Computed values

LAK on r2SCAN geometries predicts that the F-43m phase of InP with Sb-for-P substitution at 6.25% of the P positions (doping level 1.2×10²¹ cm⁻³) (ordered neutral dopants, r2SCAN+rVV10 lattice parameters of the pristine host, spin-orbit coupling neglected) (remark: not checked against measurements) has a mean energy of the Sb p level in the valence band (above the valence band edge) of -0.79 eV, a bottom of the Sb p level in the valence band (above the valence band edge) of -1.04 eV, a top of the Sb p level in the valence band (above the valence band edge) of -0.37 eV, a filling of the Sb p level in the valence band of 100 % and a share on Sb of the Sb p level in the valence band of 31 %.